{"compound": "monoclinic AlGa₃InN₅", "space_group": "Cm", "system": "+1% uniaxial strain parallel to [100]", "method": "SevenNet-l3i5+D3(BJ) (machine-learned potential)", "E_strain [meV atom⁻¹]": 1.047, "applied uniaxial stress (σ > 0 for tension) [GPa]": 2.788}
{"compound": "Si3Ge5", "space_group": "Pmm2", "system": "+1.5% biaxial strain in the (100) plane", "method": "GFN1-xTB (tight binding)", "E_strain [meV atom⁻¹]": 4.577, "half-trace of the in-plane stress tensor (compression negative) [GPa]": 2.047}
{"compound": "orthorhombic ordered Mg₀.₅Zn₀.₅O", "space_group": "Pmn2₁", "system": "under biaxial strain of +1% in the (001) plane", "method": "rigid-ion Morse (force field)", "E_strain [meV atom⁻¹]": 0.456, "half-trace of the in-plane stress tensor (compression negative) [GPa]": 0.575}
{"compound": "monoclinic SnGa₄O₈", "space_group": "C2/m", "system": "under biaxial strain of +4.5% in the (100) plane", "method": "DFT (PBE)", "E_strain [meV atom⁻¹]": 38.63, "half-trace of the in-plane stress tensor (compression negative) [GPa]": 11.21}
{"compound": "monoclinic ordered Ga₀.₅Al₀.₅N", "space_group": "Pm", "system": "under biaxial strain of -1.5% in the (100) plane", "method": "PET-OMat-S+D3(BJ) (machine-learned potential)", "E_strain [meV atom⁻¹]": 7.567, "half-trace of the in-plane stress tensor (compression negative) [GPa]": -9.311}
{"compound": "NiCuAl", "space_group": "I4mm", "system": "+2% biaxial strain in the (100) plane, other dimensions held", "method": "PET-OMat-S (machine-learned potential)", "E_strain [meV atom⁻¹]": 8.494, "half-trace of the in-plane stress tensor (compression negative) [GPa]": 5.407}
{"compound": "trigonal HgCd₂S₂Se", "space_group": "P3m1", "system": "under biaxial strain of -0.8% in the (0001) plane", "method": "PET-OMAD-S (machine-learned potential)", "E_strain [meV atom⁻¹]": 0.982, "half-trace of the in-plane stress tensor (compression negative) [GPa]": -0.738}
{"compound": "wurtzite HgS", "space_group": "P6₃mc", "system": "-2.4% uniaxial strain parallel to [112̄0]", "method": "PET-MAD-S 1.6 (machine-learned potential)", "E_strain [meV atom⁻¹]": 1.793, "applied uniaxial stress (σ > 0 for tension) [GPa]": -0.883}
{"compound": "TiAsCl", "space_group": "P3m1", "system": "+1% biaxial strain in the (0001) plane", "method": "PET-OMAD-S+D3(BJ) (machine-learned potential)", "E_strain [meV atom⁻¹]": 0.645, "half-trace of the in-plane stress tensor (compression negative) [GPa]": 0.603}
{"compound": "orthorhombic TiSi", "space_group": "Cmmm", "system": "under biaxial strain of +3% in the (010) plane", "method": "RPBE", "remark": "doubtful", "E_strain [meV atom⁻¹]": 11.34}
{"compound": "orthorhombic NbHf₂TiO₈", "space_group": "Cmm2", "system": "under +3% shear between [001] and [100]", "method": "SevenNet-l3i5 (machine-learned potential)", "E_strain [meV atom⁻¹]": 2.431, "shear stress [GPa]": 2.141}
{"compound": "hexagonal Cu₅Ni₄Co", "space_group": "P6̄m2", "system": "under biaxial strain of -1.5% in the (0001) plane", "method": "EAM (force field)", "E_strain [meV atom⁻¹]": 5.650, "half-trace of the in-plane stress tensor (compression negative) [GPa]": -5.495}
{"compound": "rhombohedral ordered Ge₀.₂Si₀.₈", "space_group": "R3m", "system": "under biaxial strain of +2% in the (101̄0) plane", "method": "GFN1-xTB (tight binding)", "E_strain [meV atom⁻¹]": 8.608, "half-trace of the in-plane stress tensor (compression negative) [GPa]": 2.978}
{"compound": "HfTi3O8", "space_group": "C222", "system": "+4.5% biaxial strain in the (010) plane, other dimensions held", "method": "DFT (PBEsol)", "remark": "doubtful", "E_strain [meV atom⁻¹]": 64.19}
{"compound": "monoclinic GeSi₂N₄", "space_group": "P2₁/m", "system": "under biaxial strain of +0.5% in the (100) plane", "method": "PET-OMat-S (machine-learned potential)", "E_strain [meV atom⁻¹]": 0.708, "half-trace of the in-plane stress tensor (compression negative) [GPa]": 2.044}
{"compound": "AuPb4", "space_group": "Ccce", "system": "+1.5% shear strain between [100] and [001]", "method": "EAM (force field)", "E_strain [meV atom⁻¹]": 0.192, "shear stress [GPa]": 0.141}
{"compound": "HfCoNi2Si4", "space_group": "Pm", "system": "+0.8% uniaxial strain along [100]", "method": "SevenNet-l3i5 (machine-learned potential)", "E_strain [meV atom⁻¹]": 0.491, "applied uniaxial stress (σ > 0 for tension) [GPa]": 1.426}
{"compound": "orthorhombic VWHf₂O₈", "space_group": "Cmmm", "system": "under biaxial strain of -1% in the (100) plane", "method": "CHGNet 0.3.0 (machine-learned potential)", "E_strain [meV atom⁻¹]": 2.779, "half-trace of the in-plane stress tensor (compression negative) [GPa]": -3.713}
{"compound": "sphalerite-type CdTe", "system": "+2.4% uniaxial strain parallel to [001]", "method": "Stillinger-Weber (force field)", "E_strain [meV atom⁻¹]": 1.987, "applied uniaxial stress (σ > 0 for tension) [GPa]": 0.779}
{"compound": "trigonal Fe₅CuSe₆", "space_group": "P3̄m1", "system": "-3% uniaxial strain parallel to [112̄0]", "method": "SevenNet-l3i5 (machine-learned potential)", "E_strain [meV atom⁻¹]": 2.538, "applied uniaxial stress (σ > 0 for tension) [GPa]": -1.635}
{"compound": "B2 AlNi", "system": "-2% uniaxial strain parallel to [111]", "method": "PET-OMAD-S (machine-learned potential)", "E_strain [meV atom⁻¹]": 4.345, "applied uniaxial stress (σ > 0 for tension) [GPa]": -6.097}
{"compound": "monoclinic ordered AgBr₀.₅I₀.₅", "space_group": "C2/m", "system": "under +1.2% shear between [010] and [100]", "method": "SevenNet-l3i5 (machine-learned potential)", "E_strain [meV atom⁻¹]": 0.069, "shear stress [GPa]": 0.068}
{"compound": "Bi₂Te₃", "system": "2D sheet, +1.5% in-plane biaxial strain", "method": "DFT (PBE)", "E_strain [meV atom⁻¹]": 2.594, "avg. in-plane σ2D (tension > 0) [N/m]": 0.936}
{"compound": "GaBPSb", "space_group": "P3m1", "system": "-0.8% biaxial strain in the (10-10) plane", "method": "DFT-LDA", "E_strain [meV atom⁻¹]": 1.833, "half-trace of the in-plane stress tensor (compression negative) [GPa]": -1.956}